{"compound": "a-InGaZnO (In:Ga:Zn = 4:2:3)", "system": "In atom (neighbours O at 2.13, 2.20, 2.21, 2.26, 2.26 and 2.33 Å; nearest metal Zn at 3.10 Å; 4.94 Å from the defect) at an O vacancy (charge +1; the missing O was bonded to 3 In and 1 Zn; nearest metals Zn at 2.0 Å, In at 2.1 Å, In at 2.5 Å, In at 3.0 Å and Zn at 3.6 Å)", "method": "DFT (r2SCAN)", "remark": "a learned potential made the glass; it may ionize in a larger cell; this form is never the stable one in HSE06", "net s spin on the atom (in its PAW sphere) [electrons]": 0.007, "net p spin on the atom (in its PAW sphere) [electrons]": 0.003, "net d spin on the atom (in its PAW sphere) [electrons]": 0.001}
{"compound": "a-InGaZnO (In:Ga:Zn = 2:1:2)", "system": "Ga atom (neighbours O at 1.91, 1.93, 2.03 and 2.04 Å; H at 1.75 Å; nearest metal In at 2.95 Å; 1.58 Å from the defect) at an O vacancy holding one H (charge 0; as H on metal; the missing O was bonded to 2 In and 1 Ga; nearest metals Ga at 1.6 Å, In at 1.8 Å, In at 3.2 Å, Ga at 3.2 Å and Zn at 3.5 Å)", "method": "HSE06 on r2SCAN geometries", "remark": "a learned potential made the glass; this form is never the stable one in HSE06", "net s spin on the atom (in its PAW sphere) [electrons]": -0.002, "net p spin on the atom (in its PAW sphere) [electrons]": 0.010, "net d spin on the atom (in its PAW sphere) [electrons]": 0.013}
{"compound": "amorphous indium gallium oxide with an atomic In:Ga ratio of 1:5", "system": "Ga atom (neighbours O at 1.88, 1.89, 1.97 and 2.02 Å; H at 1.68 Å; nearest metal Ga at 2.96 Å; 1.68 Å from the defect) at an O vacancy holding two H (charge +1; as two H on metals; the missing O was bonded to 1 In and 3 Ga; nearest metals Ga at 2.1 Å, Ga at 2.3 Å, In at 2.3 Å, Ga at 2.9 Å and In at 3.6 Å)", "method": "LAK on r2SCAN geometries", "remark": "a learned potential made the glass; the structure isn't a minimum in HSE06; this form is never the stable one in HSE06", "net s spin on the atom (in its PAW sphere) [electrons]": 0.001, "net p spin on the atom (in its PAW sphere) [electrons]": 0.002, "net d spin on the atom (in its PAW sphere) [electrons]": 0.000}
{"compound": "amorphous gallium zinc oxide with an atomic Ga:Zn ratio of 2:1", "system": "O atom (neighbours Ga at 1.79 Å (which has 4 O), Ga at 1.85 Å (3 O), Zn at 1.95 Å (4 O); 2.83 Å from the defect) at an O vacancy holding one H (charge 0; as H on metal; the missing O was bonded to 2 Ga and 1 Zn; nearest metals Ga at 1.8 Å, Ga at 2.1 Å, Zn at 2.4 Å, Ga at 3.6 Å and Ga at 3.6 Å)", "method": "LAK on r2SCAN geometries", "remark": "a learned potential made the glass; it may ionize in a larger cell; this form is never the stable one in HSE06", "net s spin on the atom (in its PAW sphere) [electrons]": 0.007, "net p spin on the atom (in its PAW sphere) [electrons]": 0.040}
{"compound": "amorphous InGaZnO4 of low density (5.53 g/cm³)", "system": "Zn atom (neighbours O at 1.87, 1.94, 1.95 and 2.06 Å; nearest metal Ga at 2.87 Å; 3.35 Å from the defect) at interstitial H (charge 0; as H on metal; nearest metals Zn at 1.8 Å, Zn at 1.8 Å, Zn at 2.5 Å, Zn at 2.6 Å and Ga at 2.8 Å)", "method": "LAK on r2SCAN geometries", "remark": "a learned potential made the glass; the structure isn't a minimum in HSE06; this form is never the stable one in HSE06", "net s spin on the atom (in its PAW sphere) [electrons]": -0.002, "net p spin on the atom (in its PAW sphere) [electrons]": 0.000, "net d spin on the atom (in its PAW sphere) [electrons]": 0.010}
{"compound": "amorphous gallium zinc oxide with an atomic Ga:Zn ratio of 5:1", "system": "Zn atom (neighbours O at 1.86, 1.98, 2.03 and 2.08 Å; nearest metal Ga at 2.67 Å; 4.87 Å from the defect) at an O vacancy holding one H (charge 0; as H on metal; the missing O was bonded to 3 Ga; nearest metals Ga at 1.6 Å, Ga at 1.8 Å, Ga at 2.0 Å, Ga at 3.5 Å and Ga at 3.5 Å)", "method": "HSE06 on r2SCAN geometries", "remark": "a learned potential made the glass; the structure isn't a minimum in HSE06; this form is never the stable one in HSE06", "net s spin on the atom (in its PAW sphere) [electrons]": 0.003, "net p spin on the atom (in its PAW sphere) [electrons]": 0.002, "net d spin on the atom (in its PAW sphere) [electrons]": 0.001}
{"compound": "amorphous Ga-Zn oxide (Ga:Zn = 1:5)", "system": "Ga atom (neighbours O at 1.81, 1.83, 1.88 and 1.92 Å; nearest metal Zn at 3.16 Å; 4.95 Å from the defect) at an O vacancy (charge +1; the missing O was bonded to 1 Ga and 3 Zn; nearest metals Zn at 1.4 Å, Zn at 2.1 Å, Zn at 2.2 Å, Ga at 2.3 Å and Zn at 3.4 Å)", "method": "HSE06 on r2SCAN geometries", "remark": "a learned potential made the glass; this form is never the stable one in HSE06", "net s spin on the atom (in its PAW sphere) [electrons]": 0.002, "net p spin on the atom (in its PAW sphere) [electrons]": 0.003, "net d spin on the atom (in its PAW sphere) [electrons]": 0.001}
{"compound": "a-InGaZnO (In:Ga:Zn = 1:1:4)", "system": "In atom (neighbours O at 2.08, 2.13, 2.13, 2.20 and 2.21 Å; nearest metal Zn at 3.03 Å; 3.76 Å from the defect) at interstitial H (charge 0; as H on metal; nearest metals Zn at 1.7 Å, Zn at 1.7 Å, Zn at 3.3 Å, Ga at 3.4 Å and In at 3.5 Å)", "method": "HSE06 on r2SCAN geometries", "remark": "a learned potential made the glass; the structure isn't a minimum in HSE06; this form is never the stable one in HSE06", "net s spin on the atom (in its PAW sphere) [electrons]": -0.002, "net p spin on the atom (in its PAW sphere) [electrons]": -0.003, "net d spin on the atom (in its PAW sphere) [electrons]": 0.001}
{"compound": "amorphous gallium zinc oxide with an atomic Ga:Zn ratio of 1:1", "system": "Zn atom (neighbours O at 1.98, 2.01 and 2.09 Å; nearest metal Zn at 2.73 Å; 1.57 Å from the defect) with the most spin in its sphere at an O vacancy (charge +1; the missing O was bonded to 1 Ga and 2 Zn; nearest metals Zn at 1.6 Å, Zn at 2.0 Å, Ga at 2.8 Å, Ga at 3.2 Å and Ga at 3.4 Å)", "method": "HSE06 on r2SCAN geometries", "remark": "a learned potential made the glass; this form is never the stable one in HSE06", "net s spin on the atom (in its PAW sphere) [electrons]": 0.142, "net p spin on the atom (in its PAW sphere) [electrons]": 0.073, "net d spin on the atom (in its PAW sphere) [electrons]": -0.005}
{"compound": "a-InGaZnO (In:Ga:Zn = 1:3:6)", "system": "Ga atom (neighbours O at 1.81, 1.85, 1.90 and 1.92 Å; nearest metal In at 2.91 Å; 2.73 Å from the defect) at interstitial H (charge 0; as H on metal; nearest metals Zn at 1.8 Å, Zn at 2.4 Å, Ga at 2.7 Å, Ga at 2.8 Å and In at 3.3 Å)", "method": "HSE06 on r2SCAN geometries", "remark": "a learned potential made the glass; the structure isn't a minimum in HSE06; this form is never the stable one in HSE06", "net s spin on the atom (in its PAW sphere) [electrons]": -0.001, "net p spin on the atom (in its PAW sphere) [electrons]": -0.002, "net d spin on the atom (in its PAW sphere) [electrons]": 0.000}
{"compound": "amorphous In-Ga-Zn oxide (In:Ga:Zn = 2:1:1)", "system": "In atom (neighbours O at 2.12, 2.16, 2.17 and 2.26 Å; nearest metal In at 3.16 Å; 1.87 Å from the defect) with the most spin in its sphere at an O vacancy (charge +1; the missing O was bonded to 2 In and 1 Ga; nearest metals In at 1.9 Å, Ga at 2.2 Å, In at 2.2 Å, Zn at 3.8 Å and In at 3.9 Å)", "method": "DFT (r2SCAN)", "remark": "a learned potential made the glass; this form is never the stable one in HSE06", "net s spin on the atom (in its PAW sphere) [electrons]": 0.117, "net p spin on the atom (in its PAW sphere) [electrons]": 0.100, "net d spin on the atom (in its PAW sphere) [electrons]": 0.000}
{"compound": "a-InGaZnO (In:Ga:Zn = 1:4:1)", "system": "O atom (neighbours Ga at 1.87 Å (which has 4 O), In at 2.11 Å (3 O), In at 2.17 Å (5 O); 3.24 Å from the defect) at an O vacancy (charge +1; the missing O was bonded to 1 In and 2 Ga; nearest metals In at 1.6 Å, Ga at 2.6 Å, Ga at 3.1 Å, Zn at 3.3 Å and Ga at 3.4 Å)", "method": "LAK on r2SCAN geometries", "remark": "a learned potential made the glass; this form is never the stable one in HSE06", "net s spin on the atom (in its PAW sphere) [electrons]": 0.006, "net p spin on the atom (in its PAW sphere) [electrons]": 0.042}